Calculated properties

PET-OMat-S (machine-learned potential) run on ordered Mg0.2Cd0.4Zn0.4S [No. 44] finished: shear modulus (Hill average) = 22.72 GPa, Young's modulus (Hill average) = 60.41 GPa, Poisson's ratio (Hill average) = 0.329, longitudinal speed of sound in a polycrystal = 4.790 km/s, transverse speed of sound in a polycrystal = 2.416 km/s, elastic Debye temperature = 283.4 K
SevenNet-0 (machine-learned potential) run on GaZr4C2S [No. 187] finished: shear modulus (Hill average) = 53.02 GPa, Young's modulus (Hill average) = 140.4 GPa, elastic constant C11 = 195.4 GPa, elastic constant C12 = 88.08 GPa, elastic constant C13 = 105.0 GPa, elastic constant C33 = 216.8 GPa
MACE-MPA-0 (machine-learned potential) run on Ba2RuTlO6 (barium ruthenium thallium oxide) [No. 225] (remark: not the ground state) finished: shear modulus (Hill average) = 47.21 GPa, Young's modulus (Hill average) = 123.9 GPa, elastic constant C11 = 177.8 GPa, elastic constant C12 = 75.58 GPa, elastic constant C44 = 44.79 GPa, Poisson's ratio (Hill average) = 0.312
MACE-MPA-0 (machine-learned potential) run on ScNiCuAl intermetallic [No. 216] finished: shear modulus (Hill average) = 47.00 GPa, Young's modulus (Hill average) = 123.7 GPa, elastic constant C11 = 156.1 GPa, elastic constant C12 = 90.29 GPa, elastic constant C44 = 59.73 GPa, Poisson's ratio (Hill average) = 0.316
PET-OMat-S (machine-learned potential) run on VMoN2 (vanadium molybdenum nitride) [No. 149] finished: shear modulus (Hill average) = 224.6 GPa, Young's modulus (Hill average) = 550.1 GPa, elastic constant C11 = 548.3 GPa, elastic constant C12 = 186.5 GPa, elastic constant C13 = 197.1 GPa, elastic constant C33 = 777.9 GPa
DFT (PBEsol) run on Cu2InGaO4 [C2/m] finished: shear modulus (Hill average) = 47.28 GPa, Young's modulus (Hill average) = 128.2 GPa, Poisson's ratio (Hill average) = 0.356, longitudinal speed of sound in a polycrystal = 5.774 km/s, transverse speed of sound in a polycrystal = 2.732 km/s
PET-MAD-S 1.6+D3(BJ) (machine-learned potential) run on Hg5MgS3Se3 [No. 156] finished: shear modulus (Hill average) = 13.82 GPa, Young's modulus (Hill average) = 38.14 GPa, elastic constant C11 = 71.03 GPa, elastic constant C12 = 45.94 GPa, elastic constant C13 = 38.88 GPa, elastic constant C33 = 86.02 GPa
DFT (PBEsol) run on SrMg2P2O8 [P-3] finished: shear modulus (Hill average) = 27.73 GPa, Young's modulus (Hill average) = 74.62 GPa, elastic constant C11 = 122.4 GPa, elastic constant C12 = 60.04 GPa, elastic constant C13 = 60.31 GPa